Computed values

formula & space group & system & theory & remark & isotropic component of the ⁹¹Zr hyperfine tensor [MHz] \\
\hline
monoclinic O2Zr & P2_1/c & Sc–Nb complex (Sc_{Zr}–Nb_{Zr}), charge -1, spin 1/2, about C1 symmetry, nucleus: Zr with 7 O at 2.04 to 2.29 Å, 3.41 Å from the atom with the most spin & HSE06 & hardly checked against measurements for such a metal; the isotropic part is numerically unsure by about 3 MHz; the isotropic part lacks core polarization & -14.5 \\
ordered Hf0.5Zr0.5O2 & Pc & W–Mg complex (W_{Hf}–Mg_{Hf}), polar orthorhombic phase, Hf and Zr in alternate (001) planes, charge -1, spin 1/2, about C1 symmetry, nucleus: Zr with 7 O at 2.02 to 2.26 Å, 3.44 Å from the atom with the most spin & r2SCAN on HSE06 geometries & hardly checked against measurements for such a metal; the isotropic part is numerically unsure by about 3 MHz; the isotropic part lacks core polarization; in a test radical the isotropic part was over 25% off the all-electron value & -13.4 \\